| Formula | Space group | System | Method | Remark | Isotropic hyperfine constant a(²⁹Si) [MHz] | Axial component b of the ²⁹Si hyperfine tensor (A∥ = a + 2b) [MHz] |
|---|---|---|---|---|---|---|
| Si | - | interstitial N (N_i), charge 0, spin 1/2, about Cs symmetry, nucleus: Si with 4 Si at 2.33 to 2.36 Å, 3.72 Å from the atom with the most spin, mean of 2 alike | PBEsol on HSE06 geometries | the isotropic part lacks core polarization | -16.6 | -3.03 |
| 4H-SiC | - | P–H defect pair (P_C–H_i), 4H polytype, charge +1, spin 1/2, on the hexagonal site of C, about Cs symmetry, nucleus: Si with 3 C at 1.85 to 1.86 Å, 1 H at 1.95 Å and 1 P at 2.16 Å, 1.95 Å from the atom with the most spin | PBEsol on HSE06 geometries | this charge is never the stable one; the isotropic part lacks core polarization | -61.8 | -3.19 |
| beta-Si3N4 | P63/m | interstitial N, charge +2, spin 1/2, about Cs symmetry, nucleus: Si with 4 N at 1.68 to 1.94 Å, 2.48 Å from the atom with the most spin | r2SCAN on HSE06 geometries | the isotropic part lacks core polarization | -47.1 | -7.91 |
| α-quartz SiO2 | P3221 | interstitial F, charge 0, spin 1/2, about C1 symmetry, nucleus: Si with 1 F at 1.62 Å and 4 O at 1.62 to 2.04 Å, 2.04 Å from the atom with the most spin | DD-PBE0 on HSE06 geometries | the isotropic part lacks core polarization | 8.50 | -0.55 |